[LDA] ordered Mg0.5Zn0.5Se (space group P-4m2, tetragonal): energy of mixing from ZnSe and MgSe in the F-43m structure = 18.07 meV/atom